Calculated properties

PBE+D3(BJ) run on WMoSe4 [Pmmn, orthorhombic], ultrathin sheet, 3 layers thick finished: average nearest-neighbour interatomic distance = 2.530 angstrom, vertical height h between the lowest and highest atoms = 16.14 angstrom, average interlayer distance d = 6.393 angstrom
PBEsol+D3(BJ) run on Sb2Te3 [R-3m, rhombohedral], ultrathin sheet, 1 layer thick finished: E_vac − E_CBM = 4.23 eV
PET-OMAD-S+D3(BJ) (machine-learned potential) run on WMoS4 [P-6m2, hexagonal], neutral sulfur vacancy (VS) (next to 3 Mo), 24-atom cell, μ_i = μ_i(pure element) finished: formation energy = 3.48 eV
GGA-PBE run on GaAl3P2Sb2 [R3m, rhombohedral] finished: elastic constant C33 = 124.8 GPa, elastic constant C44 = 30.14 GPa